crystal, case, theory, remark, result
the reaction CCHCHCHCC* → CCHCHCHC* + C* on Rh(211), -, harmonic transition-state theory on RPBE//rev-vdW-DF2, -, "log10 k_fwd (s⁻¹) at 200 °C 1.6; log10 k_fwd (s⁻¹) at 300 °C 3.7; log10 k_fwd (s⁻¹) at 400 °C 5.2; log10 of the reverse rate constant in s⁻¹ at 300 °C, per site at unit coverages -1.6"
reaction Si2* → 2 Si* on Si-terminated tetragonal MoSi2(112), -, harmonic transition-state theory on RPBE//rev-vdW-DF2, the surface itself rearranges; the saddle has no imaginary mode on a rigid slab, log10 k_fwd (s⁻¹) at 200 °C 10.8; log10 k_fwd (s⁻¹) at 300 °C 11.1; log10 k_fwd (s⁻¹) at 400 °C 11.4
CH2CH* + O* -> C2H2* + OH* on Ir (211), -, harmonic transition-state theory on r2SCAN+rVV10//rev-vdW-DF2, the same calculation in rev-vdW-DF2 missed its lab check on barriers, "common logarithm of the rate constant of the forward reaction in s⁻¹ per site, at 200 °C and unit coverages -7.4; common logarithm of the rate constant of the forward reaction in s⁻¹ per site, at 300 °C and unit coverages -3.9; common logarithm of the rate constant of the forward reaction in s⁻¹ per site, at 400 °C and unit coverages -1.4; log10 of the reverse rate constant in s⁻¹ at 300 °C, per site at unit coverages -6.0"
C–O bond scission in CO* to give C* + O* on the Ru(10-15) surface precovered with 8.9 CO/nm², surface cell area 1.35 nm², harmonic transition-state theory on rev-vdW-DF2, "this method missed its lab check on clean surfaces' barriers; the layer rearranges into a higher form than its reference, and a lower one may exist; the search may have missed a lower arrangement of the layer", "log10 k_fwd (s⁻¹) at 200 °C 0.9; log10 k_fwd (s⁻¹) at 300 °C 3.0; log10 k_fwd (s⁻¹) at 400 °C 4.4; log10 of the reverse rate constant in s⁻¹ at 300 °C, per site at unit coverages 4.7"
the reaction CH3N(CH2)CH3* → CH3N(CH)CH3* + H* on Al-terminated Al3Ti(110), -, harmonic transition-state theory on RPBE//rev-vdW-DF2, -, "log10 k_fwd (s⁻¹) at 200 °C 1.7; log10 k_fwd (s⁻¹) at 300 °C 3.7; log10 k_fwd (s⁻¹) at 400 °C 5.1; log10 of the reverse rate constant in s⁻¹ at 300 °C, per site at unit coverages 10.0"
reaction Si(CH3)3(N(C(CH3)(NCH(CH3)2))(CH(CH3)2))* → Si(CH3)2(N(C(CH3)(NCH(CH3)2))(CH(CH3)2))* + CH3* on Cu(111), -, harmonic transition-state theory on optB88-vdW//rev-vdW-DF2, the same calculation in rev-vdW-DF2 missed its lab check on barriers; the surface itself rearranges, "log10 k_fwd (s⁻¹) at 200 °C -11.7; log10 k_fwd (s⁻¹) at 300 °C -7.8; log10 k_fwd (s⁻¹) at 400 °C -5.0; log10 of the reverse rate constant in s⁻¹ at 300 °C, per site at unit coverages -2.7; log10 of the reactive sticking probability at 300 °C -16.2"
reaction Ti(N(CH3)2)2(Cp)* → Ti(N(CH3)2)2* + (Cp)* on Si-terminated TiSi(210) (axes b < c < a), -, harmonic transition-state theory on r2SCAN+rVV10//rev-vdW-DF2, the same calculation in rev-vdW-DF2 missed its lab check on barriers; the saddle has no imaginary mode on a rigid slab; the surface itself rearranges; DFT didn't follow the whole path, "log10 k_fwd (s⁻¹) at 200 °C 5.3; log10 k_fwd (s⁻¹) at 300 °C 6.9; log10 k_fwd (s⁻¹) at 400 °C 7.9; log10 of the reverse rate constant in s⁻¹ at 300 °C, per site at unit coverages 8.5"
reaction Hf(N(CH3)2)2(NH)* → Hf(N(CH3)2)(NH)* + N(CH3)2* on Hf/N-terminated HfN(100), -, harmonic transition-state theory on r2SCAN+rVV10//rev-vdW-DF2, the same calculation in rev-vdW-DF2 missed its lab check on barriers; the program warned about an electronic state, "log10 k_fwd (s⁻¹) at 200 °C -2.8; log10 k_fwd (s⁻¹) at 300 °C 0.0; log10 k_fwd (s⁻¹) at 400 °C 2.0; log10 of the reverse rate constant in s⁻¹ at 300 °C, per site at unit coverages 2.5"